First-principles data

DFT-PBEsol run on polar Pca2₁ ZrO₂ with cation-site Sc and anion-site Cl fractions of 3.12% and 1.56% respectively, all stresses relaxed to zero, one SQS model Zr₃₁ScO₆₃Cl, homogeneous (not domain-wall) switching with polar and spacer layers swapped (remark: not checked against measurements) finished: energy of the switched state relative to the initial state, with the dopant sites unchanged = 28.1 meV per formula unit, half the switched polarization along c = 50.9 μC/cm2
DFT (LDA) run on polar orthorhombic ZrO₂ (space group Pca2_1) with 3.12% of the cations replaced by Ge and 3.12% by Ce, zero stress, one Zr₃₀GeCeO₆₄ SQS supercell, coherent switching path through the t-phase (remark: not checked against measurements) finished: energy of the switched state relative to the initial state, with the dopant sites unchanged = -4.4 meV per formula unit, half the switched polarization along c = 50.5 μC/cm2